PBEsol run on single Co adatom on the Cu(110) surface (remark: the same calculation in r2SCAN+rVV10 missed its lab check on barriers; the adatom is metastable, as it's lower once it enters or rearranges the surface) finished: activation barrier for atomic exchange between the adatom and the surface layer = 0.370 eV
PBEsol run on single W adatom on Mo(110) with Sb in a quarter of its top layer (remark: not checked against measurements; the adatom is metastable, as it's lower once it enters or rearranges the surface; it may sink or react before it hops; the adatom is partly embedded, or the surface buckles under it; the added element's arrangement is assumed) finished: activation barrier for atomic exchange between the adatom and the surface layer = 0.309 eV
RPBE run on a single Co adatom on Al(111) with Pd in a quarter of its top layer (remark: not checked against measurements; the adatom is metastable, as it's lower once it enters or rearranges the surface; functionals disagree on its spin; the added element's arrangement is assumed) finished: activation barrier for atomic exchange between the adatom and the surface layer = 0.557 eV